{"formula": "MnPd₄Pt", "sg": "C2/m, no. 12", "xc": "PBEsol+SOC", "remark": "not the ground state; doubtful: it includes the strain energy of another functional's geometry", "enthalpy of mixing ΔH_mix from the C2/m end members MnPt₅ and MnPd₅ [meV per atom]": -20.24}